DFT results

CoSiGe (No. 127), 1/1 superlattice by SevenNet-l3i5 (machine-learned potential) -> energy of formation -0.25 eV/atom
PbTiS3 (No. 221) by PBEsol+DMFT -> largest lasting moment of a d shell in the paramagnet 0.032 μB, largest instantaneous moment of a d shell 1.463 μB, mass enhancement of the quasiparticles 1.050
FeCoRuGe (No. 156), 3/3 superlattice by GGA-PBEsol -> bulk modulus 223 GPa
Ba2TaNbO6 (Pmma), 2 + 2 superlattice by MACE-MPA-0 (machine-learned potential) -> volume 14.2 Å³/atom